First-principles data

According to hybrid DFT (HSE06), a C_O center (site 1 of 4) in tetragonal Ba2Nb5O9 (P4/mmm, tetragonal) (1 of 18 replaced) has a density of states within about 0.4 eV of the Fermi level of 0.166 states/eV per atom.
At the DFT (PBEsol) level, a V_Al^{×} center in tetragonal ordered AlP0.25As0.25Sb0.5 (I-4, tetragonal) (40 atoms per supercell, pure elements as reference) shows a formation energy of 3.24 eV.
According to DFT (r2SCAN), Ti5In4Ga (P4/mmm) has a volume of 18.2 Å³/atom.
According to rMS-RPBEl, a Pt_Si center in CsCl-type ruthenium monosilicide (1 of 16 replaced) (remark: doubtful: it includes the strain energy of another functional's geometry) has a substitution energy of 2.46 eV.
According to MACE-MPA-0 (machine-learned potential), cubic Al8Ni3Rh (Pm-3m, cubic) has a formation energy of -0.51 eV/atom.
According to hybrid DFT (HSE06), a Si_Ge center in orthorhombic Ba5BiGe2 (Fmmm, orthorhombic) (1 of 8 replaced) has a substitution energy of 0.49 eV.
According to DFT (PBEsol), a (001)-oriented surface of orthorhombic Ag3Au4La2 (Fmmm, orthorhombic) (14.5 Å thin film) (remark: doubtful) has a density of states within about 0.2 eV of the Fermi level of 0.521 states/eV per atom.
According to hybrid DFT (HSE06), a (010)-oriented surface of orthorhombic AuCs2O4Pd (Amm2, orthorhombic) (7.8 Å thin film) has a density of states within about 0.2 eV of the Fermi level of 0.288 states/eV per atom.
According to r2SCAN+D3(BJ), a P_O center (site 2 of 3) in monoclinic CsH3Li2O3 (P2_1/m, monoclinic) (P doping level: 16.7%) has a net spin moment of the cell of 1 μB and a largest spin moment on one atom of 0.115 μB.
According to HISS, a (010)-oriented surface of orthorhombic Co2CuF8Sr (Cmmm, orthorhombic) (10.8 Å thin film) has an ionization energy of 7.91 eV.
At the HSE12s level, a (100)-oriented surface of tetragonal C2HfTa (P4/nmm, tetragonal) (6.4 Å thin film) shows a work function of 3.76 eV.
At the r2SCAN+SOC level, MoPd6Al (P4/mmm) shows a density of states within about 0.4 eV of the Fermi level of 0.543 states/eV per atom, a largest spin moment on one atom of 1.016 μB and a largest orbital moment on one atom, in size of 0.017 μB.